crystal, system, theory, remark, result
Lu/Nb co-doped tetragonal HfO2 (P42/nmc) with 6.25% Lu and 6.25% Nb on the cation sites, "no applied stress, one SQS realization with cell contents Hf28Lu2Nb2O64", r2SCAN+rVV10, "the tetragonal cell is distorted, and is tetragonal only on average", mean Bader charge of Lu 2.24 e; mean Bader charge of Hf 2.74 e; mean Bader charge of Nb 2.84 e; mean Bader charge of O -1.36 e
"HfO2:(Lu,Ta) in the polar Pca2₁ phase, on 3.12% and 3.12% of cation sites respectively", "no applied stress, one SQS realization with cell contents Hf30LuTaO64", r2SCAN+rVV10, -, mean Bader charge of Lu 2.22 e; mean Bader charge of Hf 2.73 e; mean Bader charge of Ta 3.04 e; mean Bader charge of O -1.36 e